Calculated properties

the gas-phase dissociation TaCl2(OEt) → TaCl(OEt) + Cl
functional: B2GP-PLYP-D3(BJ)//ωB97X-D3(BJ)
remark: not checked against measurements; a ground state's spin is unsure
bond dissociation energy at 0 K: 4.77 eV

the gas-phase dissociation WO(NMe2) → WO + NMe2
functional: PBE0-D3(BJ)//ωB97X-D3(BJ)
remark: not checked against measurements; a ground state's spin is unsure
bond dissociation energy at 0 K: 3.71 eV

gas-phase dissociation Si(NMe2)2(OiPr) → Si(NMe2)2 + OiPr
functional: B2GP-PLYP-D3(BJ)//ωB97X-D3(BJ)
remark: not checked against measurements
bond dissociation energy at 0 K: 3.04 eV

gas-phase dissociation Sn(OtBu)4 → Sn(OtBu)3 + OtBu
functional: PBE0-D3(BJ)//ωB97X-D3(BJ)
remark: not checked against measurements
bond dissociation energy at 0 K: 3.15 eV

gas-phase dissociation Sn(CH2SiMe3)Cl3 → SnCl3 + CH2SiMe3
functional: ωB97M-V//ωB97X-D3(BJ)
remark: not checked against measurements
bond dissociation energy at 0 K: 3.03 eV

dissociation of SnCl2(OH)2 into SnCl(OH)2 and Cl in the gas phase
functional: PBE0-D3(BJ)//ωB97X-D3(BJ)
remark: not checked against measurements
bond dissociation energy at 0 K: 3.59 eV

gas-phase dissociation Sn(CH2Ph)Cl3 → Sn(CH2Ph)Cl2 + Cl
functional: PBE0-D3(BJ)//ωB97X-D3(BJ)
remark: not checked against measurements
bond dissociation energy at 0 K: 3.57 eV

dissociation of HfF3(OH) into HfF2(OH) and F in the gas phase
functional: CCSD(T)//ωB97X-D3(BJ)
remark: not checked against measurements
bond dissociation energy at 0 K: 6.95 eV

dissociation of SiH3(SH) into SiH2(SH) and H in the gas phase
functional: B2GP-PLYP-D3(BJ)//ωB97X-D3(BJ)
remark: not checked against measurements
bond dissociation energy at 0 K: 3.73 eV

dissociation of RhF(CO)2 into Rh(CO)2 and F in the gas phase
functional: r2SCAN-D4//ωB97X-D3(BJ)
remark: not checked against measurements
bond dissociation energy at 0 K: 4.57 eV

dissociation of Ge2H6 into GeH2(GeH3) and H in the gas phase
functional: CCSD(T)//ωB97X-D3(BJ)
remark: not checked against measurements
bond dissociation energy at 0 K: 3.51 eV

dissociation of C2H2 into C2H and H in the gas phase, parent molecule: acetylene
functional: CCSD(T)//ωB97X-D3(BJ)
remark: not checked against measurements
bond dissociation energy at 0 K: 5.69 eV

the gas-phase dissociation nHexNH2 → CH3CH2CH2CH2CH2CHNH2 + H, parent molecule: hexylamine
functional: PBE0-D3(BJ)//ωB97X-D3(BJ)
remark: not checked against measurements
bond dissociation energy at 0 K: 3.70 eV

bond scission in a free HfF(NH2) molecule to form HfF and NH2
functional: CCSD(T)//ωB97X-D3(BJ)
remark: not checked against measurements; the spin-orbit correction may lower a closed shell slightly too much
bond dissociation energy at 0 K: 4.44 eV

the gas-phase dissociation SbBr2(NH2) → SbBr2 + NH2
functional: CCSD(T)//ωB97X-D3(BJ)
remark: not checked against measurements
bond dissociation energy at 0 K: 2.81 eV

the gas-phase dissociation TiHF2 → TiHF + F
functional: r2SCAN-D4//ωB97X-D3(BJ)
remark: not checked against measurements
bond dissociation energy at 0 K: 6.46 eV

dissociation of SeCl(NH2) into Se(NH2) and Cl in the gas phase
functional: PBE0-D3(BJ)//ωB97X-D3(BJ)
remark: not checked against measurements
bond dissociation energy at 0 K: 2.60 eV

gas-phase dissociation MeC≡CMe → CH3CCCH2 + H, parent molecule: 2-butyne
functional: B2GP-PLYP-D3(BJ)//ωB97X-D3(BJ)
remark: not checked against measurements
bond dissociation energy at 0 K: 3.78 eV

dissociation of RhOCl into RhO and Cl in the gas phase
functional: ωB97M-V//ωB97X-D3(BJ)
remark: not checked against measurements
bond dissociation energy at 0 K: 3.22 eV

the gas-phase dissociation Se(NH2)2 → Se(NH2) + NH2
functional: PBE0-D3(BJ)//ωB97X-D3(BJ)
remark: not checked against measurements
bond dissociation energy at 0 K: 2.26 eV

dissociation of WCl6 into WCl5 and Cl in the gas phase
functional: ωB97M-V//ωB97X-D3(BJ)
remark: not checked against measurements
bond dissociation energy at 0 K: 1.86 eV

gas-phase dissociation SnCl2(OMe2) → SnCl(OMe2) + Cl
functional: PBE0-D3(BJ)//ωB97X-D3(BJ)
remark: not checked against measurements
bond dissociation energy at 0 K: 4.09 eV

the gas-phase dissociation EtSH → CH2SH + CH3, parent molecule: ethanethiol
functional: B2GP-PLYP-D3(BJ)//ωB97X-D3(BJ)
remark: not checked against measurements
bond dissociation energy at 0 K: 3.45 eV

dissociation of InF2 into InF and F in the gas phase
functional: CCSD(T)//ωB97X-D3(BJ)
remark: not checked against measurements
bond dissociation energy at 0 K: 2.50 eV

gas-phase dissociation SiH3CH2SiH2Me → SiH2Me + CH2SiH3, parent molecule: 1,3-disilabutane
functional: ωB97M-V//ωB97X-D3(BJ)
remark: not checked against measurements
bond dissociation energy at 0 K: 3.85 eV

gas-phase dissociation TeMe(SH) → Te(SH) + CH3
functional: r2SCAN-D4//ωB97X-D3(BJ)
remark: not checked against measurements
bond dissociation energy at 0 K: 1.95 eV

gas-phase dissociation Si(OH)(OEt)2 → Si(OEt)2 + OH
functional: r2SCAN-D4//ωB97X-D3(BJ)
remark: not checked against measurements
bond dissociation energy at 0 K: 3.55 eV

dissociation of SnF4 into SnF3 and F in the gas phase
functional: PBE0-D3(BJ)//ωB97X-D3(BJ)
remark: not checked against measurements
bond dissociation energy at 0 K: 4.37 eV

dissociation of GeF2I2 into GeF2I and I in the gas phase
functional: ωB97M-V//ωB97X-D3(BJ)
remark: not checked against measurements
bond dissociation energy at 0 K: 2.41 eV

gas-phase dissociation MoCp2H → MoCp2 + H
functional: r2SCAN-D4//ωB97X-D3(BJ)
remark: not checked against measurements
bond dissociation energy at 0 K: 2.67 eV

gas-phase dissociation tBuBr → tBu + Br, parent molecule: tert-butyl bromide
functional: CCSD(T)//ωB97X-D3(BJ)
remark: not checked against measurements
bond dissociation energy at 0 K: 2.98 eV

gas-phase dissociation AlMe(NMe3) → AlMe + NMe3
functional: PBE0-D3(BJ)//ωB97X-D3(BJ)
remark: not checked against measurements
bond dissociation energy at 0 K: 0.58 eV